First-principles data

Q: What does r²SCAN+rVV10 give for the reaction SiH3Cl(g) → SiH3* + Cl* (dissociative adsorption) at two neighbouring top atoms (bare Si and bare Si) on otherwise H-covered 4H-SiC(0001) (0.98 nm² cell)?
A: The Si-Si bond length of the newly formed bond in the product is 2.40 Å and the new Cl-Si bond length in the product is 2.08 Å.

Task: estimate the PBE0-D3(BJ) on r²SCAN+rVV10 geometries result for the reaction Si-N + HF → Si-F + H-N of one molecule with one Si-N bond in glassy Hf₂Si₂O₅N₂ (one typical site, r(Si–N) = 1.7 Å, CN of attacked Si = 2 O + 2 N, CN of leaving N = 3 Si, θ(Si–N–Si) = 122°, 123° from the reacting bond) (remark: not checked against measurements; a learned potential made the glass; other bonds change too; the search is unsure in glasses with a metal).
Answer: encounter complex energy relative to the infinitely separated molecule and glass -0.76 eV

Task: estimate the optB88-vdW//r²SCAN+rVV10 result for the reaction [C5H7O2]* + Mo(MeCp)(CO)2(NO) → [C5H7O2]Mo(MeCp)(CO)(NO)* + CO (Mo(MeCp)(CO)2(NO) = dicarbonyl(methylcyclopentadienyl)(nitrosyl)molybdenum) at a full inhibitor layer of acetylacetone (enol) (bound by Hacac → C5H7O2* + ½ H2; 3.4 per nm²) on bare TiN(100) (1.78 nm² cell) (remark: not checked against measurements; from a constrained structure, not a true saddle).
Answer: TS energy relative to separated reactants 3.34 eV

Task: estimate the RPBE//rev-vdW-DF2 result for the reaction RhH(PF3)4(g) + 9/4 O2(g) → Rh(s) + 4 POF3(g) + 1/2 H2O(g) (remark: this method missed its lab check, putting depositions too far uphill).
Answer: ΔE_el for the reaction -9.92 eV, reaction Gibbs energy at 200 °C with all gaseous species at partial pressures of 1 bar -10.46 eV, reaction Gibbs energy at 300 °C with all gaseous species at partial pressures of 1 bar -10.59 eV and reaction Gibbs energy at 400 °C with all gaseous species at partial pressures of 1 bar -10.70 eV

Q: What does HSE06-D3(BJ)//r²SCAN+rVV10 give for the reaction InMe3 → InMe2* + Me* (dissociative adsorption) on bare Si(100), with buckled dimers (p(2×2)) (1.18 nm² cell) (remark: its k-points omit Γ, so the gap may be too wide)?
A: The theoretical initial band gap E_g of the thin slab with its surface states is 0.80 eV, the highest occupied level of the slab relative to the vacuum level before the reaction is -5.50 eV, the slab LUMO energy relative to vacuum before the reaction step is -4.70 eV and the theoretical thin-slab E_g including surface states in the adsorbed-product state is 0.98 eV.

Q: What does r²SCAN+rVV10 give for Sn(NEtMe)4 adsorbed on hydroxylated α-Al2O3(0001), with 15.3 bridging OH per nm² (associative (non-dissociative) adsorption at 0.73 nm⁻²)?
A: The Bader charge on the adsorbate (net, positive for electron loss) is 0.01 e and the ΔE_vac on adsorption is 0.05 eV.

Q: What does r²SCAN+rVV10 give for wurtzite Al0.67Sc0.33N with La on 16.7% of the cation sites ((0001) film at -2% biaxial strain, one quasi-random Al24Sc16La8N48 cell)?
A: The Q_Bader(Al), mean is 2.48 e, the Q_Bader(Sc), mean is 1.87 e, the Q_Bader(La), mean is 1.80 e and the Q_Bader(N), mean is -2.16 e.

Q: What does ωB97M-V//ωB97X-D3(BJ) give for gaseous Fe(C4H6)(CO) (name: (butadiene)(carbonyl)iron) (remark: not checked against measurements; spin-contaminated)?
A: The vertical ionization energy is 7.00 eV, the adiabatic ionization potential is 6.39 eV, the vertical EA is 0.29 eV and the VDE (anion) is 1.52 eV.

Task: estimate the ωB97M-V//ωB97X-D3(BJ) result for the post-reactive complex for TiF₄ + Al(CH₃)₂Cl → TiClF₃ + Al(CH₃)₂F (ligand exchange, gas phase) (spin singlet) (remark: not checked against measurements).
Answer: H(298 K) − ΣH(free reactants, 298 K) -97.3 kJ mol⁻¹

Task: estimate the ωB97M-V//ωB97X-D3(BJ) result for the product complex of the gas-phase oxygen transfer MoO2Cl2 + CO → MoOCl2 + CO2 (spin singlet) (remark: not checked against measurements; spin-contaminated).
Answer: H(298 K) − ΣH(free reactants, 298 K) 43.8 kJ mol⁻¹

Task: estimate the HSE06 on r²SCAN geometries result for GaAs (space group F-43m) doped with 8.1×10²⁰ cm⁻³ Be occupying 3.7% of the Ga sublattice (periodic charge-neutral doping, pristine r2SCAN lattice constants, SOC not included) (remark: not checked against measurements).
Answer: number of mobile holes per impurity atom 1 and theoretical undoped band-gap energy E_g0 1.318 eV

Task: estimate the r²SCAN on r²SCAN+rVV10 geometries result for one N2 molecule in amorphous HfSiO4 (remark: not checked against measurements; a learned potential made the glass).
Answer: median lowest-site insertion energy E_ins (5 cells, free-gas reference, negative = bound) -0.04 eV

Q: What does ωB97M-V with measured sublimation enthalpies and rev-vdW-DF2's formation energy of the solid give for the reaction NiCp(NO)(g) + 4 SiH3Cl(g) → NiSi2(s) + 1/3 CpH(g) + 2 SiCl2(g) + 2/3 C2H2(g) + HCN(g) + CO(g) + 19/3 H2(g) (remark: this method missed its lab check)?
A: The ΔH(298 K) of reaction is 0.92 eV.

Q: What does r²SCAN-D4//PBE0-D3(BJ) give for the gas-phase reaction [GaMe2(SMe)]2 → 2 GaMe2(SMe) (remark: not checked against measurements)?
A: The enthalpy change of dissociation at 298 K is 140.9 kJ mol⁻¹.

Q: What does r²SCAN with semicore states give for an O atom (bonded to 1 In, 1 Ga and 1 Zn at 1.91 to 2.04 Å) in a-InGaZnO₄ (low density, 5.53 g/cc) (quenched, defect-free, sample ID 6) (remark: such values missed their lab check; a learned potential made the glass; the sign means little, as η is near 1)?
A: The oxygen-17 quadrupolar coupling C_Q is 4.46 MHz.

Q: What does r²SCAN+rVV10//rev-vdW-DF2 give for an adlayer of TaCp on Al-terminated Al3Ta(110) (surface cell area 1.86 nm²) (remark: not checked against measurements; lies above a mixture of thinner and denser layers in rev-vdW-DF2; may be too high, as it was run without spin)?
A: The average formation energy per adsorbate with respect to solid Ta, CH₄ gas and H₂ gas, 1.6 adsorbates/nm² is 5.37 eV and the average formation energy per adsorbate with respect to solid Ta, CH₄ gas and H₂ gas, 2.2 adsorbates/nm² is 5.43 eV.

Q: What does HSE06-D3(BJ)//r²SCAN+rVV10 give for the etch step (*Ge)2(*GeH)GeF + HCl(g) → (*Ge)(*GeH)GeClF + *GeH (HCl breaking the Ge-Ge back bond) on Ge(100)-(2×1), with one H on each dimer atom (1.28 nm² cell) (remark: its k-points omit Γ, so the gap may be too wide)?
A: The theoretical energy gap E_g of the thin slab with its surface states prior to the reaction is 1.75 eV, the highest occupied level of the slab relative to the vacuum level before reaction is -5.41 eV, the lowest unoccupied level of the slab relative to the vacuum level before reaction is -3.66 eV, the theoretical E_g of the thin slab at the TS, surface states included is 1.73 eV and the theoretical E_g of the thin slab with adsorbed products, surface states included is 1.79 eV.

Q: What does r2SCAN meta-GGA give for an O atom (bonded to 3 Ga; 2.16 Å from the defect) at interstitial H (charge -1; as a hydroxyl; nearest metals Ga at 2.3 Å, Zn at 2.4 Å, Ga at 2.5 Å, Ga at 2.6 Å and Ga at 2.7 Å) in amorphous gallium-zinc oxide (5:1 Ga:Zn) (remark: such values missed their lab check; a learned potential made the glass; metals trap two of the electrons, and in HSE06 such forms are almost never as stable as charge +1; includes a lasting rearrangement of the glass)?
A: The oxygen-17 quadrupolar coupling C_Q is 5.47 MHz and the electric field gradient asymmetry parameter is 0.38.

Task: estimate the rev-vdW-DF2 result for the elementary step AlH₃Cl* + * → AlH₃* + Cl* on Ru(0001) (remark: this method puts whole depositions too far uphill).
Answer: ΔE of reaction with adsorbates at infinite separation 0.31 eV

Task: estimate the rev-vdW-DF2 result for the atomic H adsorbate on the Ir(111) slab (H coverage 1.7 atoms/nm², lowest-energy site).
Answer: lowest of three vibrational eigenfrequencies with only the H atom free to move 387 cm^-1, ν_mid(H) (middle of 3 modes, fixed host) 419 cm^-1 and H vibrational frequency (highest of three modes, frozen lattice) 2126 cm^-1

Task: estimate the r2SCAN meta-GGA result for an O atom (bonded to 3 Ga; 3.78 Å from the defect) at an O vacancy holding one H (charge -1; as H on metal; the missing O was bonded to 3 Ga; nearest metals Ga at 1.3 Å, Ga at 1.6 Å, Ga at 2.6 Å, Ga at 3.5 Å and Ga at 3.5 Å) in non-crystalline Ga₂O₃ (remark: not checked against measurements; a learned potential made the glass; metals trap two of the electrons, and in HSE06 such forms are almost never as stable as charge +1; without the cell's charged background, about 0.2 eV higher per unit of positive charge; with the core hole its sign may differ).
Answer: initial-state O 1s core-level binding energy shift relative to the O average in the defect-free film -0.16 eV and defect-induced initial-state shift in the O 1s binding energy of the same atom -0.26 eV

Task: estimate the BEEF-vdW + harmonic transition-state theory on rescaled rev-vdW-DF2 geometries and vibrations result for inward H diffusion at stepped Mo(321) (the most weakly bound atom of an adsorbed layer of 14.4 H atoms/nm² (8 per cell), with the others left on the surface, from its most stable site up to 2.15 Å deep to that 2.15 to 4.3 Å deep, no tunneling) (remark: not checked against measurements).
Answer: log10 k (k in s⁻¹) at 200 °C 8.1, log10 k (k in s⁻¹) at 300 °C 9.0 and log10 k (k in s⁻¹) at 400 °C 9.6

Task: estimate the transition-state theory on ωB97M-V//r²SCAN+rVV10 result for the reaction C5H13O2Si* + H* → C3H8 + C2H6O2Si* at a full inhibitor layer of trimethoxy(propyl)silane (bound by Si(nPr)(OMe)3 + H* → SiC5H13O2* + CH4O; 2.5 per nm²) on amorphous HfO₂ with 6.7 OH/nm² (1.19 nm² supercell) (remark: r2SCAN+rVV10 missed its lab check on layers' densities and losses; one patch of a glass that a learned potential made; the loss may only thin the layer; with estimated vibrations).
Answer: log10 of the site-normalized net reaction rate in s⁻¹ at 150 °C, with competing channels neglected -13.5, log10 of the site-normalized net reaction rate in s⁻¹ at 250 °C, with competing channels neglected -8.2, log10 of the site-normalized net reaction rate in s⁻¹ at 350 °C, with competing channels neglected -4.5 and log10 of the site-normalized net reaction rate in s⁻¹ at 450 °C, with competing channels neglected -1.9

Q: What does LC-ωPBE-D3(BJ)/SMD//B3LYP-D4 give for the aqueous reaction Si(OH)₂NH(SiH₂NH)₃ (ring cluster model of silicon nitride) + H₃O⁺ with acid hydrolysis of the Si–N bond at Si(OH)₂-NH (associative attack at 1 molar etchant, with 3 more water molecules included explicitly) (remark: this method missed its lab check; ωB97M-V's Si-N barriers are far below those from measured etch rates)?
A: The maximum Gibbs energy rise from the reactants or any minimum to a later transition state at 25 °C is 41.9 kJ mol⁻¹ and the log10 of the pseudo-first-order Eyring rate constant per bond in s⁻¹ at 25 °C and 1 mol/L etchant is 5.5.